- BiLaO2Se in P2_1/m, (010) slab, 6.1 Å film: HSE06 calculated minimum direct band gap 2.964 eV
- FeMgC2O6 in R-3, Al replacing Fe, 1 in 4: PBEsol density of states N(E) averaged over approximately EF ± 0.4 eV 0.260 states/eV per atom, spin polarization around the Fermi energy -99.99 %, total magnetization of the cell 11 Bohr magnetons, largest on-site spin moment 3.251 Bohr magnetons
- L12-ordered Pt3Co: PBEsol+DMFT largest paramagnetic-state d-shell local moment at long times 1.760 Bohr magnetons, instantaneous d-shell moment (maximum over sites) 1.986 Bohr magnetons
- Rh7ScCa2P3 in I-4m2, neutral missing P atom (4-fold site), 26-atom cell: r2SCAN density of states N(E) averaged over approximately EF ± 0.4 eV 0.629 states/eV per atom
- Hf3TiO8 in Immm: HSE06 Hill shear modulus 110.9 GPa, Hill-averaged Young's modulus 286.3 GPa, energy relative to the composition-weighted average of TiO2 and HfO2 in their P42/mnm forms 22.09 meV/atom, VRH Poisson's ratio 0.291, polycrystalline longitudinal sound velocity 6.769 km/s, isotropic aggregate VS 3.677 km/s
- K2Cr2O7 (potassium dichromate(VI)) in C2/c, neutral missing Cr atom, 44-atom cell, from the pure elements: r2SCAN+rVV10 (remark: doubtful: it includes the strain energy of another functional's geometry) formation enthalpy 14.1 eV
- AlCu4WTi2 in P2_1/m, (100) slab, 11.6 Å film: rev-vdW-DF2 (remark: doubtful: it includes the strain energy of another functional's geometry) surface energy γ 2.3 J/m²
- CoAu2In2 in P3m1, Li substituting for Au (11-fold site), 1 in 12: HSE06 (remark: doubtful) spin polarization around the Fermi energy -15.14 %, total magnetization of the cell 11.65 Bohr magnetons
- GaIn7Te4Se4 in Pm, S replacing Te (site 1 of 4), 1 in 8: r2SCAN+D3(BJ) substitution energy E_sub -0.7 eV
- skutterudite Ru4NdSb12, neutral Sb-on-Ru antisite, 34-atom cell: PBEsol density of states N(E) averaged over approximately EF ± 0.4 eV 0.534 states/eV per atom, spin polarization around the Fermi energy 58.80 %, total magnetization of the cell 7.039 Bohr magnetons, largest on-site spin moment 3.264 Bohr magnetons
- Rh5Ge3, (100)-cut slab, about 14 Å thick, with Au for the outermost Rh: r2SCAN calculated VBM–CBM gap 0.0 eV
- La2Ni2GeSi in P4mm, In substituting for Si, 1 in 4: r2SCAN substitution energy E_sub 0.8 eV
- Rh4ZrLa2Sb3 in P-4m2, neutral missing Sb atom (4-fold site), 30-atom cell, from the pure elements: HSE06 (remark: doubtful: it includes the strain energy of another functional's geometry) formation enthalpy 4.4 eV
- IrV2Ti in F-43m, Hf replacing vanadium (next to 4 Ti and 4 V), 1 in 16: BEEF-vdW (remark: doubtful: it includes the strain energy of another functional's geometry) substitution energy E_sub 0.8 eV
- TaGaBa4O8 in Cmmm, Rb replacing Ba (site 1 of 2), 8.33% Rb: r2SCAN lattice parameter a 5.743 Å, cell length b 13.33 Å, cell length c 5.744 Å, mean dopant–neighbour distance over the 9 closest atoms 2.920 Å, ΔV_atom/V_atom 0.192 %
- Ti2NbSi2C5 in P3m1, N replacing C (next to 3 Si and 1 Ti), 1 in 15: BEEF-vdW density of states N(E) averaged over approximately EF ± 0.4 eV 0.352 states/eV per atom
- VMo2WTe8 in Pmm2: r2SCAN density of states N(E) averaged over approximately EF ± 0.4 eV 0.322 states/eV per atom, spin polarization around the Fermi energy -16.70 %, largest on-site spin moment 1.246 Bohr magnetons
- GeSi8C3 in Pmm2, neutral Si-on-C antisite (next to 1 C), 24-atom cell: GFN1-xTB (tight binding) density of states N(E) averaged over approximately EF ± 0.4 eV 0.166 states/eV per atom
- Au5CuSn6 in P-31m, (10-10) surface, 6.4 Å film: r2SCAN+SOC (remark: doubtful: it includes the strain energy of another functional's geometry) surface energy γ 0.7 J/m²
- In12La3Mg in P4/mmm, Sr replacing La (site 1 of 2), 1 in 6: r2SCAN lattice parameter a 4.776 Å, cell length c 18.55 Å, mean dopant–neighbour distance over the 12 closest atoms 3.394 Å, ΔV_atom/V_atom 0.345 %
- La2GdO3 in P-3m1: PBEsol lowest optical phonon frequency at Γ (imaginary shown as negative) 96.09 cm^-1
- wolframite-type scandium orthotantalate in P2/c, Pd replacing Sc, 1 in 4: r2SCAN lattice parameter a 4.799 Å, cell length b 5.728 Å, cell length c 5.110 Å, mean dopant–neighbour distance over the 6 closest atoms 2.106 Å, ΔV_atom/V_atom -0.210 %
- In2Ga2S3Se3 in C2, (100) surface, 9.5 Å film: r2SCAN CBM depth below vacuum 4.9 eV
- TaTi2Ge in P4/mmm, (110) slab, 11.7 Å film: r2SCAN surface energy γ 1.9 J/m²